Simulation summary

Na2MoO4 (Fd-3m), ε_biax = +2% in the (001) plane, all other strains zero by HSE06@PBE -> theoretical band gap 6.3 eV [expt.: unstrained Na2MoO4 (Fd-3m): optical gap = 4.57 eV (absorption edge from [F(R)hv]^2 plot, UV-Vis diffuse reflectance)]
MoCSi (I4mm), +3% (001) biaxial strain by LDA -> density of states within about 0.2 eV of the Fermi level 0.727 states/eV per atom, mean Fermi velocity 4.143 10⁵ m/s
LiCuCo2O4 (C2/m) by RPBE (remark: doubtful) -> hole mass (harmonic mean over directions) 4.103 m_e
GeSi5N8 (R-3m) by HSE -> theoretical band gap 3.7 eV
Zn3Pb2SiCl18, sheet by GGA-PBEsol -> electron affinity 6.1 eV
TiSi4C5 (R3m), 6 GPa by LDA -> volume 10 Å³ per atom
Ga2TeSe (R3m), -2% (0001) biaxial strain by PBE+D3(BJ) (remark: without LO-TO splitting) -> highest zone-center phonon frequency 295 cm⁻¹
Mn6InGaC2 (P4/mmm) by GGA-PBEsol -> density of states within about 0.2 eV of the Fermi level 0.771 states/eV per atom, spin polarisation near the Fermi level -41.91 %, largest spin moment on one atom 2.421 μB
VSSe (P3m1) by r2SCAN+rVV10 (remark: doubtful) -> net magnetic moment 0.3 μB per atom
Ta3NbP4 (Pmmm) by GGA-PBEsol -> density of states within about 0.2 eV of the Fermi level 0.620 states/eV per atom
La2NBr3 (Ibam), at 3 GPa by r²SCAN -> mean electron effective mass 0.97 electron masses
SnSiSSe3, sheet, +2.4% biaxial strain in its plane by GGA-PBEsol -> theoretical band gap 0.0 eV
InGaAl2N4 (Cm), +0.8% (001) biaxial strain by GGA-PBE -> volume 12 Å³ per atom
B4N3P (Pmm2), +3.6% [010] uniaxial strain, lateral dimensions fixed by GGA-PBEsol -> density of states within about 0.2 eV of the Fermi level 0.018 states/eV per atom, energy relative to the unstrained cell 18.09 meV/atom, uniaxial stress, positive in tension 21.69 GPa
HfPtSi (F-43m) by GGA-PBE -> mean electronic relative permittivity 15.17, long-wavelength refractive index (mean over directions) 3.894, birefringence (extraordinary less ordinary index) 0.000
Ti (Im-3m) by CHGNet 0.3.0 (machine-learned potential) (remark: doubtful: the cell is unstable against strain in DFT) -> elastic constant C11 65.72 GPa, elastic constant C12 73.64 GPa, elastic constant C44 16.13 GPa